1. P42/mnm MoO2(101) on F-43m ScPtSb(110): r2SCAN+rVV10 (remark: this method failed a lab check: work of separation) interfacial work of separation 1.79 J m-2
2. R-3m CuCrO2(1-102)/P4/nmm PrOCl(001) stack: r2SCAN+rVV10 interfacial work of separation 0.44 J m-2, shortest distance across the interface 2.67 Å, interfacial dipole 0.46 eV
3. Ga(010) on KTaO3(110) (cubic perovskite structure): r2SCAN+rVV10 (remark: this method failed a lab check: a work of adhesion's change between two substrates) interfacial work of separation 0.86 J m-2, min(W_sep, 2γ_metal) 0.86 J m-2, equilibrium wetting angle θeq 111 deg
4. R-3m PdCoO2(01-12)/C2/c Y2GeO5(10-1) stack: r2SCAN+rVV10 (remark: this method failed a lab check: work of separation) interfacial work of separation 1.29 J m-2
5. Fm-3m LaS(100)/P4/mmm CoPt(001) stack: r2SCAN+rVV10 interfacial work of separation 2.63 J m-2, shortest distance across the interface 2.81 Å, contact potential across the interface -3.27 eV
6. P4/nmm SnO(001)/P31c Si3N4(10-10) stack: r2SCAN+rVV10 interfacial work of separation 0.95 J m-2, shortest distance across the interface 2.08 Å, interfacial dipole -0.50 eV
7. Pm-3m LaSn3(111)/R-3m Sb2Te3(0001) stack: r2SCAN+rVV10 (remark: this method failed a lab check: work of separation) interfacial work of separation 0.52 J m-2
8. Co(0001) on Sr-ended SrZrO3(101) (orthorhombic perovskite structure): r2SCAN+rVV10 (remark: this method failed a lab check: a work of adhesion's change between two substrates) interfacial work of separation 1.42 J m-2, min(W_sep, 2γ_metal) 1.42 J m-2, equilibrium wetting angle θeq 116 deg
9. Cmcm TiSi2(010) on P4/n SrBr2(001): r2SCAN+rVV10 (remark: this method failed a lab check: work of separation) interfacial work of separation 0.67 J m-2
10. Pnma Ni2Si(001)/Pnma SrCaSi(100) stack: r2SCAN+rVV10 (remark: this method failed a lab check: work of separation) interfacial work of separation 1.95 J m-2
11. TiSi-terminated Ti5Si3(10−11)–Cu3Au(111) interface: r2SCAN+rVV10 (remark: this method failed its lab check) interfacial work of separation 3.37 J m-2, min(W_sep, 2γ_metal) 3.26 J m-2, equilibrium wetting angle θeq 0 deg
12. P63/mmc Nd(0001)/Fm-3m YB12(100) stack: r2SCAN+rVV10 interfacial work of separation 3.57 J m-2, shortest distance across the interface 2.52 Å, contact potential across the interface -1.72 eV